H-decorated O vacancy near the interface of amorphous Al2O3 on amorphous InGaZn4O7, distance from interface 1 into the amorphous Al2O3: 0.1 Å by r²SCAN (remark: one site in one model; a nearby site is lower; a lower state of another sort isn't counted; a lower structure may be missing; not checked against measurements) -> hydrogen binding energy (positive when bound, relative to the free atom) for EF at the bottom of the conduction band of amorphous InGaZn4O7 2.58 eV